Q: What does r²SCAN+rVV10 give for SiMe4 adsorbed on bare Cu(100) (coverage 0.99 per nm², intact)?
A: The shortest bond from adsorbate H to surface Cu is 2.31 Å and the largest change in C-H bond length on adsorption is 0.010 Å.